Simulation summary

Q: What does DFT (r2SCAN) give for an O atom (bonded to 3 In and 1 Ga; 3.06 Å from the defect) at interstitial H (charge +1; as a hydroxyl; nearest metals Zn at 2.4 Å, Zn at 2.4 Å, In at 2.7 Å, In at 2.7 Å and In at 2.7 Å) in amorphous InGaZnO4 of low density (5.24 g/cm³) (remark: such values missed their lab check; a learned potential made the glass)?
A: The nuclear quadrupole coupling constant C_Q of ¹⁷O is -2.35 MHz and the electric field gradient asymmetry parameter is 0.79.